First-principles data

Sc4TaS2 (Cmcm, no. 63) by rev-vdW-DF2 -> mean density of states in a window of roughly ±0.4 eV centred on E_F 0.923 states/eV per atom
Mn5Si3-type Y5Si3, Y-site Ti (Ti_Y) (15-fold site), 1 in 20 by DFT-HSE06 -> mean density of states in a window of roughly ±0.4 eV centred on E_F 0.449 states/eV per atom